When Mo(CH2CHCH2)4* dissociation into Mo(CH2CHCH2)3* and CH2CHCH2* on O-precovered Mo(110) (11.4 O/nm²) (periodic surface cell of 1.75 square nanometres) is calculated with RPBE//rev-vdW-DF2 (remark: the layer has a lower arrangement that the search missed; the reactant is unbound in this method, so this means little), the E_a from the adsorbed reactant is 2.99 eV. When the surface reaction SiH3N(CH3)2* → SiH2N(CH3)2* + H* on silicon-terminated NiSi2(111) precovered with 5.2 CH2CHCH2/nm² (periodic surface cell of 1.15 square nanometres) is calculated with r2SCAN+rVV10//rev-vdW-DF2 (remark: the same calculation in rev-vdW-DF2 missed its lab check on clean surfaces' barriers; the surface itself rearranges; the layer has a lower arrangement that the search missed; the search may have missed a lower arrangement of the layer; the barrier may be too low, as DFT didn't follow the whole path), the E_a from the adsorbed reactant is 2.09 eV. We ran RPBE//rev-vdW-DF2 on the reaction Ru(dmpd)2* → Ru(CH3C(CH)CHC(CH2)CH3)(dmpd)* + H* on Ru(0001) precovered with 1.3 dmpd per nm² (1.59 nm² cell, dmpd: 2,4-dimethylpentadienyl) (remark: the reactant is unbound in this method, so this means little) and found that its E_a from the adsorbed reactant is 0.55 eV. When the reaction AlH3(N(CH3)3)* → AlH2(N(CH3)3)* + H* on Al/Ni-terminated NiAl(110) precovered with 2.4 dmap per nm² (1.64 nm² cell, dmap: 1-dimethylamino-2-propoxide) is calculated with optB88-vdW//rev-vdW-DF2 (remark: the same calculation in rev-vdW-DF2 missed its lab check on clean surfaces' barriers; the layer has a lower arrangement that the search missed), the E_a from the adsorbed reactant is 0.11 eV. We ran r2SCAN+rVV10//rev-vdW-DF2 on MoCl4* dissociation to MoCl3* + Cl* over Si-precovered, Si-terminated tetragonal MoSi2(112) (16.9 adatoms/nm²) (periodic surface cell of 1.24 square nanometres) (remark: the same calculation in rev-vdW-DF2 missed its lab check on clean surfaces' barriers; the surface itself rearranges; the layer rearranges into a lower form than its reference; the layer has a lower arrangement that the search missed; counts from the reactant's rearranged layer; the barrier may be too low, as DFT didn't follow the whole path) and found that its E_a from the adsorbed reactant is 0.05 eV. We ran RPBE//rev-vdW-DF2 on the reaction WOF3* → WOF2* + F* on Si-terminated tetragonal WSi2(112) precovered with 12.9 O per nm² (1.24 nm² cell) (remark: the surface itself rearranges; the layer rearranges into a higher form than its reference, and a lower one may exist; may include a further rebuilding of the surface; a reactant or product has no intact minimum; further bonds break past the saddle) and found that its E_a from the adsorbed reactant is 0.00 eV. We ran rev-vdW-DF2 on the formation of IrH(CO)3* and CO* from IrH(CO)4* on iridium (111) precovered with NH at an areal density of 5.8 × 10¹⁴ cm⁻² (periodic surface cell of 1.03 square nanometres) (remark: this method missed its lab check on clean surfaces' barriers; the layer rearranges into a higher form than its reference, and a lower one may exist; an adsorbed state may be short-lived; an earlier saddle may be higher) and found that its E_a from the adsorbed reactant is 0.10 eV. When SiCl4(ads) → SiCl3(ads) + Cl(ads) on Si-terminated Mo3Si(110) at an Cl precoverage of 7.4 nm⁻² (periodic surface cell of 1.35 square nanometres) is calculated with RPBE//rev-vdW-DF2 (remark: the layer rearranges into a higher form than its reference, and a lower one may exist; the reactant is unbound in this method, so this means little), the E_a from the adsorbed reactant is 2.87 eV. When the reaction Rh(acac)(cod)* → Rh(cod)* + acac* on Rh(211) (acac: acetylacetonate, cod: 1,5-cyclooctadiene) is calculated with rev-vdW-DF2 (remark: this method missed its lab check; the barrier may be too low, as DFT didn't follow the whole path), the E_a from the adsorbed reactant is 0.23 eV and the E_a,app (from the gas-phase reactant) is -3.28 eV. We ran optB88-vdW//rev-vdW-DF2 on the dissociation of adsorbed TaCl5 into adsorbed TaCl4 and Cl on the I-covered, Al-terminated Al3Ta(110) surface (4.3 I nm⁻²) (periodic surface cell of 1.4 square nanometres) (remark: the same calculation in rev-vdW-DF2 missed its lab check on clean surfaces' barriers) and found that its E_a from the adsorbed reactant is 0.55 eV. When the cleavage of one H atom from adsorbed SiHN(CH3)2 to form SiN(CH3)2* and H* on the Sc/Si termination of ScSi(010) (axes chosen so that c < a < b) is calculated with RPBE//rev-vdW-DF2, the E_a from the adsorbed reactant is 0.44 eV. When the reaction Cu(dmap)* → Cu* + dmap* on Al/Cu-terminated η2-CuAl(001) (axes b < c < a) (dmap: 1-dimethylamino-2-propoxide) is calculated with RPBE//rev-vdW-DF2 (remark: the surface itself rearranges; DFT didn't follow the whole path), the E_a from the adsorbed reactant is 0.64 eV. When H loss from cyclo[CH2CH2CH2CH2CH2CH]* to the surface, giving cyclo[CH2CH2CH2CH2CHCH]* + H*, on Si/Ti-terminated Ti5Si3(0001) is calculated with r2SCAN+rVV10//rev-vdW-DF2 (remark: the same calculation in rev-vdW-DF2 missed its lab check; run without spin, with rev-vdW-DF2's change with spin added; the program warned about an electronic state), the E_a from the adsorbed reactant is 1.09 eV. We ran optB88-vdW//rev-vdW-DF2 on the dissociation of adsorbed Al(CH3)3 into adsorbed Al(CH3)2 and CH3 on the Al/Ir-terminated IrAl(110) surface bearing 9.8 F atoms per nm² (periodic surface cell of 1.02 square nanometres) (remark: the same calculation in rev-vdW-DF2 missed its lab check on clean surfaces' barriers; the surface itself rearranges; the layer rearranges into a higher form than its reference, and a lower one may exist; an adsorbed state may be short-lived; it may split as it lands; the layer has a lower arrangement that the search missed; the search may have missed a lower arrangement of the layer; may include a further rebuilding of the surface; an earlier saddle may be higher) and found that its E_a from the adsorbed reactant is 0.12 eV. When the reaction SiH3N(CH3)2* → SiH2N(CH3)2* + H* on Si-terminated CoSi2(111) precovered with 1.8 PF3 per nm² (1.12 nm² cell) is calculated with optB88-vdW//rev-vdW-DF2 (remark: the same calculation in rev-vdW-DF2 missed its lab check on clean surfaces' barriers), the E_a from the adsorbed reactant is 0.56 eV. When the dissociation of SiH3N(C(CH3)(NCH(CH3)2))(CH(CH3)2)* into iPr-amd* and SiH3* on the Cu(111) surface (iPr-amd: N,N'-diisopropylacetamidinate) is calculated with r2SCAN+rVV10//rev-vdW-DF2 (remark: the same calculation in rev-vdW-DF2 missed its lab check; a lower, chelated state may have been missed), the E_a from the adsorbed reactant is 0.49 eV. When the reaction chd* → cyclo[CH2CHCHCHCHCH]* + H* on Si/Ti-terminated C54-TiSi2(131) (axes a < b < c) (chd: 1,3-cyclohexadiene) is calculated with rev-vdW-DF2 (remark: this method missed its lab check), the E_a from the adsorbed reactant is 0.54 eV and the E_a,app (from the gas-phase reactant) is -1.28 eV. When the reaction Ta(N(CH3)2)4(NH3)* → Ta(N(CH3)2)4(NH2)* + H* on N-terminated ε-TaN(10-11) is calculated with rev-vdW-DF2 (remark: this method missed its lab check), the E_a from the adsorbed reactant is 0.49 eV. When the reaction NiCp(NO)* → Ni(NO)* + (Cp)* on Ni/Si-terminated NiSi(111) precovered with 7.8 Ni per nm² (periodic surface cell of 1.16 square nanometres) is calculated with rev-vdW-DF2 (remark: this method missed its lab check on clean surfaces' barriers), the E_a from the adsorbed reactant is 0.49 eV and the E_a,app (from the gas-phase reactant) is -2.77 eV. When the reaction Pt(CH3)3(Cp)* → Pt(CH3)2(Cp)* + CH3* on Si-terminated PtSi(011) (axes b < a < c) precovered with 3.8 N(CH3)2 per nm² (1.58 nm² cell) is calculated with r2SCAN+rVV10//rev-vdW-DF2 (remark: the same calculation in rev-vdW-DF2 missed its lab check on clean surfaces' barriers), the E_a from the adsorbed reactant is 0.91 eV and the E_a,app (from the gas-phase reactant) is 0.31 eV. When the reaction SiH3N(CH3)2* → N(CH3)2* + SiH3* on Si-terminated IrSi(011) (axes b < a < c) precovered with 3.8 N(CH3)2 per nm² (1.57 nm² cell) is calculated with optB88-vdW//rev-vdW-DF2 (remark: the same calculation in rev-vdW-DF2 missed its lab check on clean surfaces' barriers; the layer rearranges into a higher form than its reference, and a lower one may exist; it may split as it lands; only an estimate, as no saddle converged), the E_a from the adsorbed reactant is 0.42 eV. We ran RPBE//rev-vdW-DF2 on the reaction AlH(CH3)2Cl* → AlH(CH3)Cl* + CH3* on Al/Cu-terminated θ-CuAl2(101) (remark: a bond is so stretched that an adsorbate may be little more than its pieces; the barrier may be far too high, as the path may not begin at the reactant's lowest pose) and found that its E_a from the adsorbed reactant is 0.88 eV. When the surface step Al(C2H5)2(CH3O)* → Al(C2H5)2* + CH3O* on Al-terminated ZrAl3(110) with the D0₂₃ structure is calculated with rev-vdW-DF2 (remark: this method missed its lab check; a reactant or product has no intact minimum), the E_a from the adsorbed reactant is 0.51 eV and the E_a,app (from the gas-phase reactant) is -1.57 eV. When the elementary step TiO* → Ti* + O* on the (100) surface of TiN with mixed N/Ti termination is calculated with optB88-vdW//rev-vdW-DF2 (remark: the same calculation in rev-vdW-DF2 missed its lab check), the E_a from the adsorbed reactant is 2.29 eV. When the reaction Si2Cl6* → SiCl2SiCl3* + Cl* on Ni-terminated δ-Ni2Si(100) (axes b < a < c) precovered with 3.8 Cl per nm² (periodic surface cell of 1.05 square nanometres) is calculated with r2SCAN+rVV10//rev-vdW-DF2 (remark: the same calculation in rev-vdW-DF2 missed its lab check on clean surfaces' barriers; the layer rearranges into a higher form than its reference, and a lower one may exist; DFT didn't follow the whole path), the E_a from the adsorbed reactant is 0.60 eV. When the reaction Mo((CH3)3CN)2(N(CH3)2)2* → Mo(CH3C(CH2)(CH3)N)((CH3)3CN)(N(CH3)2)2* + H* on Si-terminated Mo5Si3(110) is calculated with rev-vdW-DF2 (remark: this method missed its lab check; the barrier may be too low, as DFT didn't follow the whole path), the E_a from the adsorbed reactant is 1.08 eV and the E_a,app (from the gas-phase reactant) is -1.20 eV. When the reaction Hf(MeCp)(NH2)* → Hf(NH2)* + (MeCp)* on Hf/N-terminated HfN(100) is calculated with r2SCAN+rVV10//rev-vdW-DF2 (remark: the same calculation in rev-vdW-DF2 missed its lab check), the E_a from the adsorbed reactant is 1.91 eV. When the reaction MeCpH* → (MeCp)* + H* on Si-terminated HfSi(210) (axes b < c < a) (MeCpH: 1-methylcyclopentadiene) is calculated with optB88-vdW//rev-vdW-DF2 (remark: the same calculation in rev-vdW-DF2 missed its lab check; the saddle is mainly another motion than the bond's breaking), the E_a from the adsorbed reactant is 0.52 eV and the E_a,app (from the gas-phase reactant) is -0.70 eV. When the reaction SiCl4* → SiCl3* + Cl* on Si-terminated TaSi2(10-12) precovered with 6.5 CH3O per nm² (1.53 nm² cell) is calculated with r2SCAN+rVV10//rev-vdW-DF2 (remark: the same calculation in rev-vdW-DF2 missed its lab check on clean surfaces' barriers; the barrier may be too high, as the path starts above the reactants' lowest state; the surface itself rearranges; the layer rearranges into a higher form than its reference, and a lower one may exist; the barrier may be too low, as DFT didn't follow the whole path), the E_a from the adsorbed reactant is 1.51 eV and the E_a,app (from the gas-phase reactant) is 1.18 eV. When loss of one H from AlH2(N(CH3)2)* to form AlH(N(CH3)2)* and H* on mixed Al/Ru-terminated RuAl(110) is calculated with RPBE//rev-vdW-DF2 (remark: the top lies below the separated reactants or products), the E_a from the adsorbed reactant is 0.05 eV and the E_a,app (from the gas-phase reactant) is -3.11 eV. When the reaction SiH3N(CH3)2* → N(CH3)2* + SiH3* on Ru/Si-terminated CsCl-type RuSi(110) precovered with 4.1 N(CH3)2 per nm² (0.97 nm² cell) is calculated with r2SCAN+rVV10//rev-vdW-DF2 (remark: the same calculation in rev-vdW-DF2 missed its lab check on clean surfaces' barriers; the surface itself rearranges; the layer rearranges into a higher form than its reference, and a lower one may exist; a pose with a barely broken bond is lower; an adsorbed state may be short-lived; the saddle has no imaginary mode on a rigid slab; further bonds break past the saddle), the E_a from the adsorbed reactant is 1.77 eV. When SiBrCH3* → SiCH3* + Br* on Si-terminated ZrSi2(021) (c < a < b) is calculated with rev-vdW-DF2 (remark: this method missed its lab check), the E_a from the adsorbed reactant is 0.19 eV.